MgO, lead atom occupying a magnesium lattice site (Pb<sub>Mg</sub>), charge +2, atom: Mg with 6 O at 2.04 to 2.17 Å, 3.1 Å from the defect
functional: HSE06 ΔSCF on r²SCAN geometries
remark: such values missed their lab check, which had only other elements; the frozen core may make Mg's shifts 10 to 20% too large
Mg 2p binding energy shift with respect to the pristine bulk: 0.90 eV